formula  symmetry  system  theory  remark  result
NbSi5CGe5  P3m1  -  rev-vdW-DF2  -  density of states within about 0.4 eV of the Fermi level 0.397 states/eV per atom
WCr2PtC  P4/mmm  -  GGA-PBEsol  -  density of states within about 0.4 eV of the Fermi level 0.921 states/eV per atom; shear modulus (Hill average) 162.1 GPa; Young's modulus (Hill average) 406.8 GPa; highest zone-centre vibration of the computed cell 845.0 cm⁻¹; largest spin moment on one atom 0.676 μB; Poisson's ratio (Hill average) 0.254
VO  P6₃mc, hexagonal  -  DFT-LDA  -  density of states within about 0.4 eV of the Fermi level 1.043 states/eV per atom
Nb3Mo2Ru  Cmmm  -  SOGGA  -  density of states within about 0.4 eV of the Fermi level 0.592 states/eV per atom
TaVIr₂  P4/mmm, tetragonal  P4/mmm atomic arrangement with 100% mixed pairs  GGA-PBEsol  -  density of states within about 0.4 eV of the Fermi level 0.964 states/eV per atom
NaPb₃Ta₂O₉  P3̄m1, trigonal  -  BEEF-vdW  -  density of states within about 0.4 eV of the Fermi level 0.675 states/eV per atom
Pb₃Nb₂ZrO₉  P3̄m1, trigonal  -  GAM  -  density of states within about 0.4 eV of the Fermi level 0.360 states/eV per atom
Ni₅In  Cmmm, orthorhombic  nonmagnetic calculation  r²SCAN  -  density of states within about 0.4 eV of the Fermi level 1.551 states/eV per atom; energy relative to the ferromagnetic start 33.75 meV per Ni atom
WV3S4Te4  P-6m2  -  DFT-LDA  -  density of states within about 0.4 eV of the Fermi level 0.705 states/eV per atom; spin polarisation near the Fermi level -5.04 %; largest spin moment on one atom 0.295 μB
Cr₂Au₅Si  Pbam, orthorhombic  -  r²SCAN  not the ground state  density of states within about 0.4 eV of the Fermi level 0.355 states/eV per atom; spin polarisation near the Fermi level 12.73 %; largest spin moment on one atom 3.702 μB
LaY₅Bi₆  C2/m, monoclinic  under uniaxial strain of -2.4% in the [100] direction, other dimensions fixed  r²SCAN  -  density of states within about 0.4 eV of the Fermi level 0.127 states/eV per atom; energy relative to the unstrained cell 6.326 meV/atom; uniaxial stress, positive in tension -2.601 GPa
TiWCo₅CuAl₄  Pmmm, orthorhombic  -  GGA-PBEsol  -  density of states within about 0.4 eV of the Fermi level 0.643 states/eV per atom; spin polarisation near the Fermi level 7.70 %; largest spin moment on one atom 0.449 μB